We ran r²SCAN on interstitial O in amorphous InGaZnO4 of low density (4.75 g/cm³) (mean over sites) (remark: a learned potential made the glass; not checked against measurements; a lower hop is often missed) and found that its lowest single-hop barrier (charge -2, the spare oxide ion moves on) is 0.71 eV.